Task: estimate the DFT (PBEsol) result for the band of the O-H stretch of hydrogen-bonded OH bonded to two Hf (the lower in wavenumber of 2 such; one mode per cell) at the reacting site after the step O-H* + HfI4 → O-HfI3* + HI on hydroxylated m-HfO2(-111) surface (OH coverage: 2.3 nm⁻² terminal, 2.3 nm⁻² bridging) (lateral cell size 1.3 nm²) (remark: not checked against measurements; the product may have lower forms).
Answer: integrated IR absorption intensity per cell, polarised along the surface normal 38 km/mol

Task: estimate the RPBE-D3//r2SCAN+rVV10 result for Zr(NEtMe)4 adsorbed on amorphous SiO2 with 4.1 OH per nm² (0.69 intact molecules per nm²) (remark: the same calculation in r2SCAN+rVV10 missed its lab check; one small patch, and a learned potential made the glass; the surface is metastable, as it has a lower form; at best metastable, as a reacted form is lower in r2SCAN+rVV10).
Answer: binding energy to the surface (negative if bound) -1.51 eV

Task: estimate the r2SCAN+rVV10 result for the reaction Ru(tmm)(CO)3 → Ru(tmm)(CO)3* (between the inhibitors; Ru(tmm)(CO)3 = tricarbonyl(trimethylenemethane)ruthenium) at a full inhibitor layer of isopropanol (bound by iPrOH → C3H7O* + ½ H2; 3.8 per nm²) on bare Ru(0001) (1.57 nm² cell) (remark: not checked against measurements; other bonds change too).
Answer: ΔE_r for forming the adsorbed products from the non-interacting reactants -2.31 eV

Task: estimate the HSE06-D3(BJ)//r2SCAN+rVV10 result for the etch reaction GaF3(s) + CH3OH(g) → GaF2(OCH3)(g) + HF(g) of bulk crystalline GaF3 in R-3c (remark: only r2SCAN+rVV10 has a lab check's verdict).
Answer: overall energy of reaction per atom etched 2.73 eV